Computed values

| formula | space group | system | theory | remark | result |
|---|---|---|---|---|---|
| α-Al2O3 | R-3c | Hf on Al's site next to Mg on Al's site, charge -1, spin 1/2, about C3 symmetry, nucleus: Mg with 6 O at 1.96 to 2.13 Å, part of the defect, 2.78 Å from the atom with the most spin | HSE06 | the isotropic part lacks core polarization | isotropic ²⁵Mg hyperfine coupling a -0.14 MHz; axial ²⁵Mg hyperfine coupling b (A∥ = a + 2b) -0.40 MHz |
| wurtzite gallium(III) nitride | P63mc | Ta interstitial (Ta_i), in the q = +3 charge state | r2SCAN | such values missed their lab check, which had only other elements; metastable, as the same atoms form a lower defect | initial-state Ga 2p binding-energy shift from the perfect crystal (one atom 1.2 Å from the defect's centre) 2.05 eV; initial-state Ga 2p binding-energy shift from the perfect crystal (mean over 2 atoms 2.6 Å from the defect's centre) 1.70 eV; initial-state Ga 2p binding-energy shift from the perfect crystal (mean over 2 atoms 2.9 Å from the defect's centre) 1.79 eV; initial-state Ga 2p binding-energy shift from the perfect crystal (one atom 3.7 Å from the defect's centre) 1.70 eV; initial-state Ga 2p binding-energy shift from the perfect crystal (one atom 4.2 Å from the defect's centre) 1.14 eV |
| F-decorated V_O near the interface between SiO2 and GaN(1-100) | - | at a depth of 0.7 Å in amorphous SiO2 from interface 1 | r2SCAN | one site in one model; not checked against measurements | binding energy (positive if bound) relative to a free F atom (charge +1 before and after) 6.29 eV; binding energy (positive if bound) relative to a free F atom (charge 0 before and after) 4.05 eV; binding energy (positive if bound) relative to a free F atom (Fermi level at the VBM of GaN) 6.29 eV; binding energy (positive if bound) relative to a free F atom (Fermi level at mid-gap of GaN) 5.78 eV; binding energy (positive if bound) relative to a free F atom (Fermi level at the CBM of GaN) 4.59 eV |
| IrSi (iridium monosilicide) | Pnma | Nb diffusion via vacancies, at an Ir lattice site with a paired Ir vacancy, cell axes ordered b < a < c | RPBE on r2SCAN geometries | the same calculation in r2SCAN missed its lab check; an upper bound | activation energy of diffusion at a fixed vacancy concentration 2.65 eV |
| an O vacancy near the interface of HfO2 on Ga-terminated GaAs(001) | - | 1.1 Å into the amorphous HfO2 from interface 2, the lower cation-terminated (001) face of GaAs against HfO2, at a site bonded to 1 Ga + 2 Hf, Fermi level at the VBM of GaAs, against O2 molecules | HISS | one site in one model; includes a wider rearrangement of the stack; the defect moves or rebonds away from this site; not converged with the cell's size; a lower structure may be missing; not checked against measurements | formation energy (charge +2) 1.02 eV |
| amorphous oxide of In and Ga in the atomic ratio 2:1 | - | O atom (bonded to 3 In and 1 Ga; 3.65 Å from the defect) at interstitial H (charge +1; as a hydroxyl; nearest metals In at 2.5 Å, Ga at 2.6 Å, In at 2.6 Å, Ga at 2.8 Å and In at 2.8 Å) | HSE06 on r2SCAN geometries | such values missed their lab check; a learned potential made the glass | quadrupole coupling C_Q of ¹⁷O -3.26 MHz |
| β-Si3N4 | P63/m | C on N's site next to Mg on Si's site, charge 0, spin 1/2, on the N site with 3 Si at a mean 1.73 Å, about C1 symmetry, nucleus: Si with 4 N at 1.71 to 1.89 Å, 2.68 Å from the atom with the most spin | HSE06 | the isotropic part lacks core polarization | isotropic ²⁹Si hyperfine coupling a -18.2 MHz; axial ²⁹Si hyperfine coupling b (A∥ = a + 2b) -2.08 MHz |
| one C atom on free-standing graphene with a divacancy rebuilt as three pentagons and three heptagons | - | at the transition state for passing through | r2SCAN+rVV10 | bonds of the sheet break open; changing places with one of the sheet's atoms may be far easier | harmonic wavenumber of the guest with the sheet held still (highest mode) 1544 cm-1; harmonic wavenumber of the guest with the sheet held still (2nd highest mode) 887 cm-1; harmonic wavenumber of the guest with the sheet held still (3rd highest mode) 212 cm-1 |
| bond scission in CH3CHCHN(CH3)CH3* to give N(CH3)2* and CH3CHCH* on NiSi(010) with a mixed Ni–Si termination (axis convention b < a < c) | - | - | harmonic transition-state theory on r2SCAN+rVV10//rev-vdW-DF2 | the same calculation in rev-vdW-DF2 missed its lab check on barriers | log10 of the forward rate constant in s⁻¹ (200 °C) 6.9; log10 of the forward rate constant in s⁻¹ (300 °C) 8.2; log10 of the forward rate constant in s⁻¹ (400 °C) 9.1; log10 of the backward rate constant in s⁻¹ (300 °C, per site at unit coverages) 0.8; log10 of the reaction probability per collision from the gas (300 °C) 0.0 |
| reaction Al(CH3)* → Al* + CH3* on Al-terminated Al3Ta(110) precovered with 9.3 C per nm² | - | surface cell area 1.4 nm² | rev-vdW-DF2 | this method missed its lab check on clean surfaces' barriers; the surface itself rearranges; the layer rearranges into a lower form than its reference; the layer has a lower arrangement that the search missed; counts from the reactant's rearranged layer; the top may be too high, as its layer is in a higher form than the reactant's; the search may have missed a lower arrangement of the layer; may include a further rebuilding of the surface | activation barrier from the adsorbed reactant 0.01 eV |
| near-interface Mo_Al in an a-Al2O3/a-InGaZnO4 stack | - | 0.6 Å deep in the a-Al2O3 layer measured from interface 2, bonded to 4 O | HISS | one site in one model; shallow levels aren't counted; includes a wider rearrangement of the stack | stable charge with the Fermi level at the VBM of amorphous InGaZnO4 3 e; stable charge with the Fermi level at the CBM of amorphous InGaZnO4 1 e |
| the reaction Co(tmeda)Cl2* → Co(CH3N(CH3)CH2CHN(CH3)CH3)Cl2* + H* on Si-terminated CoSi2(111) precovered with 6.1 I per nm² | - | 1.49 nm² cell, tmeda: tetramethylethylenediamine | optB88-vdW//rev-vdW-DF2 | the same calculation in rev-vdW-DF2 missed its lab check on clean surfaces' barriers; the barrier may be too high, as the path starts above the reactants' lowest state; the layer rearranges into a higher form than its reference, and a lower one may exist; the search may have missed a lower arrangement of the layer | energy of the transition state relative to the gas-phase reactant 2.07 eV |
| CH3CH(CH3)OH adsorbate on Ru(0001) with a preadsorbed Me-amd density of 3.1 nm⁻² | - | 1.59 nm² cell, Me-amd: N,N'-dimethylacetamidinate | optB88-vdW//rev-vdW-DF2 | the same calculation in rev-vdW-DF2 missed its lab check on clean surfaces; the clean surface's cell may differ in width; it binds differently on the clean surface | change in adsorption energy from the clean surface (positive if weaker) 0.43 eV |
| surface reaction SiCl4* → SiCl3* + Cl* on silicon-terminated tetragonal WSi2(112) precovered with 9.6 CO/nm² | - | surface cell area 1.24 nm² | rev-vdW-DF2 | this method missed its lab check on clean surfaces' barriers; the layer has a lower arrangement that the search missed; the barrier may be too high, as the path starts above the reactants' lowest state; the surface itself rearranges; counts from the reactant's rearranged layer; the top may be too high, as its layer is in a higher form than the reactant's; the search may have missed a lower arrangement of the layer; may include a further rebuilding of the surface; the layer is metastable; the barrier may be too low, as DFT didn't follow the whole path | energy of the transition state relative to the gas-phase reactant 1.29 eV |
| gas-phase ligand-exchange reaction SiH2(OCH3)2 + BH3 → SiH3OCH3 + BH2OCH3 | - | - | transition-state theory with Eckart tunneling on CCSD(T)//ωB97X-D3(BJ) | not checked against measurements; overstated, as the saddle lies below the reactants | log10 of the rate constant in cm³ molecule⁻¹ s⁻¹ (100 °C, high-pressure limit) -13.9; log10 of the rate constant in cm³ molecule⁻¹ s⁻¹ (200 °C, high-pressure limit) -13.9; log10 of the rate constant in cm³ molecule⁻¹ s⁻¹ (300 °C, high-pressure limit) -13.8; log10 of the rate constant in cm³ molecule⁻¹ s⁻¹ (400 °C, high-pressure limit) -13.8 |
| BiSbTe3 | P2/m | C replacing Te (CTe), ordered alloy, Wyckoff position 1a, neighbors: 4 Sb + 2 Bi, mean distance 3.21 Å | HSE06 | a further charge may be stable; this method missed its lab check | highest stable charge 0.00 e; lowest stable charge -2 e |
| the product complex of the gas-phase ligand exchange Nb(N(CH3)2)5 + AlH(CH3)2 → NbH(N(CH3)2)4 + Al(N(CH3)2)(CH3)2 | - | singlet | ωB97M-V//ωB97X-D3(BJ) | not checked against measurements | enthalpy at 298 K relative to the separated reactants -172.5 kJ/mol |
| Si | Fd-3m | interstitial Ta at the perfect screw dislocation, Burgers vector 1/2⟨110⟩, line along ⟨110⟩, core structure: glide set, reconstructed with a double period, one defect per 15.4 Å of line | r2SCAN | - | distance from Ta to its nearest atom (at the core, charge 0) 2.46 Å; Löwdin charge of Ta (at the core, charge 0) 0.33 e; Hirshfeld moment of Ta (at the core, charge 0) 0.39 μB; distance of its best site from the core's centre (charge 0) 1.8 Å; excess Voronoi volume of its best site in the clean core (charge 0) 1.9 % |
| amorphous In-Ga-Zn oxide (In:Ga:Zn = 5:1:6) | - | Zn atom (neighbours O at 1.96, 2.03 and 2.03 Å; H at 1.68 Å; nearest metal Zn at 2.87 Å; 1.68 Å from the defect) at two interstitial H from a split H2 (charge 0; as one H on metal and a hydroxyl; the metals nearest to either H are Zn at 1.7 Å, Zn at 1.8 Å, In at 2.7 Å, Zn at 2.7 Å and Zn at 2.7 Å) | HSE06 on r2SCAN geometries | such values missed their lab check; a learned potential made the glass | quadrupole coupling C_Q of ⁶⁷Zn 14.2 MHz; field-gradient asymmetry η 0.84 |
| hydroxylated bixbyite Y2O3(111), with 3.1 bridging OH per nm² | - | etch step *Y + *OH + HCl(g) + H2O(g) → *Y-Cl + H2O(g) + H2O(g) (HCl turning OH into H2O, with H2O as the proton's relay), 1.94 nm² cell | r2SCAN+rVV10 | - | length of the new Y-Cl bond in the product 2.95 Å |
| pristine Pd(111) | - | W atom (in C5O5W; bonded to 5 C, and to 2 Pd of the surface) of reacted W(CO)6 (split into C5O5W (on Pd) and CO (on Pd)), coverage 0.95 × 10¹⁴ cm⁻² | r2SCAN on r2SCAN+rVV10 geometries | other products may be lower | Bader charge of W (ground state) 1.57 e; Bader charge of W (with the core hole, counting its charge) 1.19 e; adsorbate's gain of Bader electrons with the core hole (which overstates the charge transfer) 1.03 |
| hexagonal boron nitride | - | B–Si complex (BN–SiB), at the measured lattice, charge -1, atom: B with 2 B at 1.60 Å and 1 Si at 1.75 Å, part of the defect | PBEsol ΔSCF on r2SCAN geometries | such values missed their lab check, which had only other elements | core-level B 1s binding-energy shift (relative to the perfect crystal) -5.85 eV |
| SiH2I2 adsorbed on Si-terminated NbSi2(10-12) precovered with 13.7 Si per nm² | - | 1.53 nm² cell | rev-vdW-DF2 | this method missed its lab check on clean surfaces; the layer has a lower arrangement that the search missed | adsorption energy (negative if bound) -0.66 eV |
| amorphous SiO2 with a surface OH density of 4.1 nm⁻² | - | band of the Si-O stretch of OH bonded to Si (3 modes per cell) at the reacting site before the step O-H* + Si(nPr)(OMe)3 → O-Si(nPr)(OMe)2* + MeOH, cell area 1.5 nm² | r2SCAN+rVV10 | one small patch, and a learned potential made the glass | mean length of the stretching bonds 1.627 Å; Cartesian force constant between the bond's two atoms (along the bond) 26.8 eV/Å² |